First-principles data

Within r²SCAN, the B<sub>36</sub>HfSc<sub>17</sub> (10-11) surface (space group R-3m, No. 166) is found to have a specific surface energy of 2.93 J/m^2.
the NiScZn (100) surface (space group Pnma, No. 62) (spin-unpolarized) was studied in r²SCAN+rVV10, where its specific surface energy equals 1.91 J/m^2.
the Al<sub>2</sub>GeMgN<sub>4</sub> (111) surface (space group I-42m, No. 121) was studied in GGA-PBEsol (remark: may be polar), where its specific surface energy equals 2.71 J/m^2.
the zircon-type scandium orthophosphate (310) surface (space group I4<sub>1</sub>/amd, No. 141) was studied in r²SCAN, where its specific surface energy equals 0.92 J/m^2.